{"compound": "amorphous In-Ga-Zn oxide (In:Ga:Zn = 1:3:6)", "system": "O atom (neighbours Zn at 1.88 Å (which has 3 O), Ga at 1.97 Å (4 O), Zn at 2.04 Å (4 O), Zn at 2.07 Å (4 O); 2.38 Å from the defect) at an O vacancy (charge +2; the missing O was bonded to 1 Ga and 3 Zn; nearest metals Ga at 2.1 Å, Zn at 2.4 Å, Zn at 2.4 Å, Zn at 2.6 Å and Zn at 2.9 Å)", "method": "LAK with a full core hole on r2SCAN geometries", "remark": "such values missed their lab check; a learned potential made the glass; includes a lasting rearrangement of the glass", "shift of the onset of the O K-edge absorption (relative to the same atom without the defect) [eV]": 0.37, "shift of the centroid of the O K-edge absorption (relative to the same atom without the defect) [eV]": -0.33}
{"compound": "zinc blende Ge0.5Si0.5", "system": "tin incorporated on the germanium sublattice (Sn(Ge)), ordered structure, neutral charge state, defect concentration 1×10²⁰ cm⁻³", "method": "PBEsol (partly with r2SCAN force constants) + T-matrix and Boltzmann transport", "remark": "the same calculation in r2SCAN missed its lab check; the real, disordered material conducts heat much less well", "mean phonon-defect scattering rate (0.5 THz) [ns⁻¹]": 0.0061, "mean phonon-defect scattering rate (1 THz) [ns⁻¹]": 0.13, "mean phonon-defect scattering rate (1.5 THz) [ns⁻¹]": 1.3, "mean phonon-defect scattering rate (2 THz) [ns⁻¹]": 25, "mean phonon-defect scattering rate (3 THz) [ns⁻¹]": 36, "mean phonon-defect scattering rate (4 THz) [ns⁻¹]": 30}